RbBiO2 (C2/c)
functional: DFT-r2SCAN
m_e* (DOS): 1.0 m_e
N_c at 300 K: 2.6e+19 per cm³
gap to the next-higher conduction band: 1.27 eV
effective mass (holes): 1.9 m_e
hole DOS effective mass: 2.5 m_e
valence-band effective DOS at 300 K: 9.7e+19 per cm³

hexagonal La9Sb16Br3 (No. 176)
functional: r²SCAN+rVV10
m_e* (DOS): 1.3 m_e
N_c at 300 K: 3.8e+19 per cm³
gap to the next-higher conduction band: 0.00 eV
effective mass (holes): 1.0 m_e
hole DOS effective mass: 2.1 m_e
valence-band effective DOS at 300 K: 7.4e+19 per cm³

monoclinic FeCrO4F (No. 15)
functional: r²SCAN+U
m_e* (DOS): 2.8 m_e
N_c at 300 K: 1.2e+20 per cm³
energy offset of the next same-spin conduction band: 0.05 eV
effective mass (holes): 4.2 m_e
hole DOS effective mass: 6.0 m_e
valence-band effective DOS at 300 K: 3.7e+20 per cm³

U2SnS6 (C2/m)
functional: r²SCAN+rVV10
m_e* (DOS): 8.9 m_e
N_c at 300 K: 6.7e+20 per cm³
energy offset of the next same-spin conduction band: 0.00 eV
effective mass (holes): 2.0 m_e
hole DOS effective mass: 2.5 m_e
valence-band effective DOS at 300 K: 9.9e+19 per cm³

K3Nd(PO4)2 (P21/m)
functional: DFT-r2SCAN
m_e* (DOS): 1.0 m_e
N_c at 300 K: 2.5e+19 per cm³
gap to the next-higher conduction band: 0.28 eV
effective mass (holes): 11 m_e
hole DOS effective mass: 17 m_e
valence-band effective DOS at 300 K: 1.7e+21 per cm³

rhombohedral YIrF6 (No. 148)
functional: DFT-r2SCAN
m_e* (DOS): 8.4 m_e
N_c at 300 K: 6.1e+20 per cm³
gap to the next-higher conduction band: 0.00 eV
effective mass (holes): 14 m_e
hole DOS effective mass: 23 m_e
valence-band effective DOS at 300 K: 2.8e+21 per cm³

triclinic V4(P4O13)(PO4)(P2O7) (No. 2)
functional: r²SCAN+U
m_e* (DOS): 10 m_e
N_c at 300 K: 8.2e+20 per cm³
energy offset of the next same-spin conduction band: 0.09 eV
E_CBM(opposite spin) − E_CBM: 1.15 eV
effective mass (holes): 44 m_e
hole DOS effective mass: 8.7 m_e

monoclinic Ga2Se2S (No. 9)
functional: DFT-r2SCAN
m_e* (DOS): 0.22 m_e
N_c at 300 K: 2.6e+18 per cm³
gap to the next-higher conduction band: 0.49 eV
effective mass (holes): 1.0 m_e
hole DOS effective mass: 2.2 m_e
valence-band effective DOS at 300 K: 7.9e+19 per cm³